Calculated properties

1. Cu5Zn (No. 38): r2SCAN unscreened plasma energy of free electrons 8.16 eV, least unscreened plasma energy over polarisations 7.81 eV, lowest plasmon 10.98 eV, plasmonic quality −ε1/ε2 at 633 nm 1.5, sunlight absorbed by an opaque piece 20 %, daylight through a 10 nm film 32 %
2. SrCa2YPt (P4/mmm): r2SCAN unscreened plasma energy of free electrons 2.64 eV, least unscreened plasma energy over polarisations 2.45 eV, lowest plasmon 7.89 eV, plasmonic quality −ε1/ε2 at 633 nm 0.46, sunlight absorbed by an opaque piece 41 %, daylight through a 10 nm film 42 %
3. Ho2Au2In (No. 127): r2SCAN unscreened plasma energy of free electrons 4.08 eV, least unscreened plasma energy over polarisations 3.09 eV, plasmonic quality −ε1/ε2 at 633 nm 0.63, sunlight absorbed by an opaque piece 38 %, daylight through a 10 nm film 36 %, mean interband ε2 from 800 to 2500 nm 39
4. CoPd2S4 (No. 74): r2SCAN unscreened plasma energy of free electrons 2.75 eV, least unscreened plasma energy over polarisations 2.56 eV, lowest plasmon 21.14 eV, sunlight absorbed by an opaque piece 49 %, daylight through a 10 nm film 26 %, width of hyperbolic range 0.00 eV
5. YPd5In2 (No. 139): r2SCAN unscreened plasma energy of free electrons 4.08 eV, least unscreened plasma energy over polarisations 3.64 eV, lowest plasmon 10.71 eV, sunlight absorbed by an opaque piece 44 %, daylight through a 10 nm film 25 %, width of hyperbolic range 0.00 eV
6. Pd8Cu2In (No. 12): r2SCAN unscreened plasma energy of free electrons 4.28 eV, least unscreened plasma energy over polarisations 3.81 eV, plasmonic quality −ε1/ε2 at 633 nm 0.53, sunlight absorbed by an opaque piece 33 %, daylight through a 10 nm film 25 %, width of hyperbolic range 0.00 eV
7. MgAg5Au6 (No. 65): r2SCAN unscreened plasma energy of free electrons 7.94 eV, least unscreened plasma energy over polarisations 7.53 eV, plasmonic quality −ε1/ε2 at 633 nm 3.9, sunlight absorbed by an opaque piece 17 %, daylight through a 10 nm film 52 %, width of hyperbolic range 0.00 eV
8. Ca4MgIn5 (No. 123): r2SCAN unscreened plasma energy of free electrons 5.81 eV, least unscreened plasma energy over polarisations 4.93 eV, lowest plasmon 11.36 eV, plasmonic quality −ε1/ε2 at 633 nm 1.0, sunlight absorbed by an opaque piece 29 %, daylight through a 10 nm film 37 %
9. MgCu2Au6 (No. 12): r2SCAN unscreened plasma energy of free electrons 7.11 eV, least unscreened plasma energy over polarisations 6.34 eV, plasmonic quality −ε1/ε2 at 633 nm 2.3, sunlight absorbed by an opaque piece 22 %, daylight through a 10 nm film 46 %, width of hyperbolic range 0.00 eV
10. NiPdSi (No. 189): r2SCAN unscreened plasma energy of free electrons 3.75 eV, least unscreened plasma energy over polarisations 3.59 eV, lowest plasmon 18.43 eV, plasmonic quality −ε1/ε2 at 633 nm 0.16, sunlight absorbed by an opaque piece 45 %, daylight through a 10 nm film 27 %
11. Tm3Cu4Sn4 (No. 12): r2SCAN unscreened plasma energy of free electrons 3.20 eV, least unscreened plasma energy over polarisations 2.50 eV, lowest plasmon 14.36 eV, sunlight absorbed by an opaque piece 49 %, daylight through a 10 nm film 22 %, width of hyperbolic range 0.00 eV
12. CuIn (No. 191): r2SCAN unscreened plasma energy of free electrons 6.60 eV, least unscreened plasma energy over polarisations 6.31 eV, lowest plasmon 12.12 eV, plasmonic quality −ε1/ε2 at 633 nm 0.54, sunlight absorbed by an opaque piece 26 %, daylight through a 10 nm film 17 %
13. AlTa4Se8 (No. 216): r2SCAN unscreened plasma energy of free electrons 1.29 eV, lowest plasmon 20.61 eV, sunlight absorbed by an opaque piece 69 %, daylight through a 10 nm film 47 %, mean interband ε2 from 800 to 2500 nm 3.7
14. CuZnSn (No. 216): r2SCAN unscreened plasma energy of free electrons 8.29 eV, lowest plasmon 13.71 eV, sunlight absorbed by an opaque piece 26 %, daylight through a 10 nm film 17 %, mean interband ε2 from 800 to 2500 nm 18
15. Lu5Pt3 (No. 193): r2SCAN unscreened plasma energy of free electrons 2.83 eV, least unscreened plasma energy over polarisations 2.46 eV, lowest plasmon 13.54 eV, plasmonic quality −ε1/ε2 at 633 nm 0.27, sunlight absorbed by an opaque piece 41 %, daylight through a 10 nm film 27 %
16. SrPa4O10 (No. 139): r2SCAN unscreened plasma energy of free electrons 1.08 eV, least unscreened plasma energy over polarisations 0.48 eV, lowest plasmon 15.51 eV, sunlight absorbed by an opaque piece 81 %, daylight through a 10 nm film 94 %, width of hyperbolic range 0.00 eV
17. VMo2Al (Ama2): r2SCAN unscreened plasma energy of free electrons 2.45 eV, least unscreened plasma energy over polarisations 2.30 eV, lowest plasmon 21.49 eV, sunlight absorbed by an opaque piece 38 %, daylight through a 10 nm film 14 %, width of hyperbolic range 0.00 eV
18. Ba2Pt6InAs (No. 166): r2SCAN unscreened plasma energy of free electrons 2.80 eV, least unscreened plasma energy over polarisations 1.50 eV, lowest plasmon 10.82 eV, sunlight absorbed by an opaque piece 47 %, daylight through a 10 nm film 28 %, width of hyperbolic range 0.00 eV
19. SrCa3Au (No. 221): r2SCAN unscreened plasma energy of free electrons 3.19 eV, lowest plasmon 4.15 eV, width of clear window above plasmon 0.07 eV, plasmonic quality −ε1/ε2 at 633 nm 1.0, sunlight absorbed by an opaque piece 37 %, daylight through a 10 nm film 52 %
20. IrZn2 (No. 123): r2SCAN unscreened plasma energy of free electrons 6.56 eV, least unscreened plasma energy over polarisations 5.38 eV, lowest plasmon 13.82 eV, plasmonic quality −ε1/ε2 at 633 nm 1.1, sunlight absorbed by an opaque piece 32 %, daylight through a 10 nm film 53 %
21. YHfPd6 (P4/mmm): r2SCAN unscreened plasma energy of free electrons 3.94 eV, least unscreened plasma energy over polarisations 3.87 eV, lowest plasmon 9.38 eV, sunlight absorbed by an opaque piece 49 %, daylight through a 10 nm film 11 %, width of hyperbolic range 0.00 eV
22. Heusler LaAu2In (No. 225): r2SCAN unscreened plasma energy of free electrons 5.76 eV, lowest plasmon 12.06 eV, plasmonic quality −ε1/ε2 at 633 nm 1.4, sunlight absorbed by an opaque piece 30 %, daylight through a 10 nm film 51 %, mean interband ε2 from 800 to 2500 nm 42
23. SrY2Zn6 (No. 191): r2SCAN unscreened plasma energy of free electrons 4.51 eV, least unscreened plasma energy over polarisations 3.90 eV, lowest plasmon 12.43 eV, plasmonic quality −ε1/ε2 at 633 nm 1.0, sunlight absorbed by an opaque piece 34 %, daylight through a 10 nm film 49 %
24. Pd3Sn2 (No. 72): r2SCAN unscreened plasma energy of free electrons 4.80 eV, least unscreened plasma energy over polarisations 4.29 eV, lowest plasmon 12.52 eV, plasmonic quality −ε1/ε2 at 633 nm 0.36, sunlight absorbed by an opaque piece 33 %, daylight through a 10 nm film 25 %